Computed values

crystal	space group	functional	formation energy from the elements [eV per atom]
MoLuO4Br	P-1	r2SCAN	-2.62
TlAuI3Br	Cc	r2SCAN+rVV10	-0.58